Simulation summary

Task: estimate the r²SCAN result for rhombohedral Sr₂IrO₅ (space group R3) (remark: the magnetic order is undecided).
Answer: largest site-resolved magnetic moment 1.10 Bohr magnetons and spontaneous magnetization 0.00 T

Task: estimate the r²SCAN+rVV10 result for monoclinic B₂SO₆ (space group Cc).
Answer: formation energy per atom -1.98 eV atom⁻¹

Q: What does r²SCAN give for cubic Ni₃GeN (space group Pm3̄m)?
A: The formation energy per atom is 0.02 eV atom⁻¹.

Task: estimate the r²SCAN+rVV10 result for Cs2SiAsP (space group C2/m).
Answer: net magnetization 0.00 μB/atom

Task: estimate the r²SCAN+rVV10 result for triclinic LiGdGe₃₀Te₂₄Se₈ (space group P1) (remark: with spin-orbit coupling).
Answer: energy relative to competing phases 67 meV per atom

Task: estimate the HSE result for trigonal Ca₂Hf₇O₁₆ (space group P3̄1m).
Answer: calculated band gap 5.55 eV

Q: What does r²SCAN give for FeCo3Si4 (space group R3)?
A: The formation energy per atom is -0.43 eV atom⁻¹.

Q: What does r²SCAN give for CePt4Ga (space group Cmmm)?
A: The formation energy per atom is -0.95 eV atom⁻¹.